Simulation summary

beta-CoGa (+0.8% uniaxial strain along [111]) was studied in DFT-PBEsol, where its DOS within ~0.2 eV of EF equals 0.618 states/eV per atom, its average electron speed at the Fermi level equals 2.569 10⁵ m/s, its strain energy equals 0.815 meV atom⁻¹ and its σ_uniaxial (tensile > 0) equals 2.584 GPa. RuIrNiSi6 (I4mm, tetragonal) was studied in TPSS, where its DOS within ~0.2 eV of EF equals 0.410 states/eV per atom. CaIn2Si2 (P4mm, tetragonal) (+3% biaxial strain in the (001) plane, other dimensions held) was studied in DFT-PBE (remark: doubtful), where its DOS within ~0.2 eV of EF equals 0.202 states/eV per atom. Hf3Ti2N5 (R-3m, rhombohedral) (-1% uniaxial strain along [0001]) was studied in DFT-PBE, where its DOS within ~0.2 eV of EF equals 0.353 states/eV per atom, its strain energy equals 1.181 meV atom⁻¹ and its σ_uniaxial (tensile > 0) equals -3.351 GPa. InAlPBi (R3m) was studied in DFT-PBE (remark: doubtful), where its DOS within ~0.2 eV of EF equals 0.027 states/eV per atom. NaSb (P6_3/mmc, hexagonal) (started as wurtzite) was studied in DFT-PBE, where its DOS within ~0.2 eV of EF equals 0.752 states/eV per atom and its ΔE relative to P21/c equals 634.0 meV atom⁻¹. HfZrNbN3 (I4mm, tetragonal) (-0.8% biaxial strain in the (001) plane) was studied in DFT-PBEsol, where its DOS within ~0.2 eV of EF equals 0.351 states/eV per atom, its strain energy equals 3.450 meV atom⁻¹ and its mean in-plane normal stress in the tension-positive convention equals -6.053 GPa. TiVSi4 (F222, orthorhombic) was studied in DFT-PBEsol, where its DOS within ~0.2 eV of EF equals 0.336 states/eV per atom. Within DFT (LDA), Na2Cd2CTe (Pmm2, orthorhombic) is found to have a DOS within ~0.2 eV of EF of 0.051 states/eV per atom. FeCoB2 (Amm2, orthorhombic) was studied in revPBE, where its DOS within ~0.2 eV of EF equals 0.625 states/eV per atom, its average electron speed at the Fermi level equals 2.063 10⁵ m/s, its near-EF spin polarization equals -33.04 % and its largest on-site spin moment equals 1.015 μ_B. Within DFT-PBEsol, Zr3Fe4Sb2 (P-62m, hexagonal) (remark: doubtful: the average over energy may be far from the value at the Fermi level itself, and can even change the other way) is found to have a DOS within ~0.2 eV of EF of 0.820 states/eV per atom. Within LAK, CsKCr4As4 (C2/m, monoclinic) is found to have a DOS within ~0.2 eV of EF of 0.353 states/eV per atom. Within DFT-PBE, TaNbC2 (P-6m2, hexagonal) (at 20 GPa) is found to have a DOS within ~0.2 eV of EF of 0.417 states/eV per atom and an average electron speed at the Fermi level of 6.240 10⁵ m/s. RhCo (R-3m, rhombohedral) was studied in DFT (LDA), where its DOS within ~0.2 eV of EF equals 1.556 states/eV per atom, its average electron speed at the Fermi level equals 3.560 10⁵ m/s, its near-EF spin polarization equals -13.96 % and its largest on-site spin moment equals 1.733 μ_B. Within WC, Nb3V3Sn2 (R32, rhombohedral) is found to have a DOS within ~0.2 eV of EF of 1.366 states/eV per atom. Within DFT-PBEsol, W2Mo (P-3m1, trigonal) (-1.5% biaxial strain in the (0001) plane) is found to have a DOS within ~0.2 eV of EF of 0.491 states/eV per atom, an average electron speed at the Fermi level of 8.113 10⁵ m/s and a mean in-plane normal stress in the tension-positive convention of -8.007 GPa. Within revTPSS, Zr3Mn3Sn2 (P-6m2, hexagonal) is found to have a DOS within ~0.2 eV of EF of 0.885 states/eV per atom, a near-EF spin polarization of -2.43 % and a largest on-site spin moment of 3.409 μ_B. CaHgZnO3 (Cm, monoclinic) (at 8 GPa) was studied in DFT-PBEsol (remark: doubtful), where its DOS within ~0.2 eV of EF equals 0.040 states/eV per atom. InAl (R-3m) was studied in SCAN, where its DOS within ~0.2 eV of EF equals 0.422 states/eV per atom and its average electron speed at the Fermi level equals 14.27 10⁵ m/s. BaZrFe4P4 (C2/m, monoclinic) was studied in DFT-PBE, where its DOS within ~0.2 eV of EF equals 0.624 states/eV per atom. Within RPBE, NiCuAl (I4mm, tetragonal) (-1% biaxial strain in the (100) plane) is found to have a DOS within ~0.2 eV of EF of 0.449 states/eV per atom and an average electron speed at the Fermi level of 6.555 10⁵ m/s. Within DFT-PBEsol, T′-La2CuO4 (+3.6% uniaxial strain along [110]) (remark: doubtful) is found to have a DOS within ~0.2 eV of EF of 0.145 states/eV per atom and a σ_uniaxial (tensile > 0) of 8.857 GPa. Within DFT-PBE, LaTiAl2O6 (R32) (at 7.5 GPa) is found to have a DOS within ~0.2 eV of EF of 0.259 states/eV per atom, a near-EF spin polarization of 100 % and a largest on-site spin moment of 1.091 μ_B. Within DFT-PBEsol, HfCoIr2Si4 (Pm, monoclinic) is found to have a DOS within ~0.2 eV of EF of 0.366 states/eV per atom.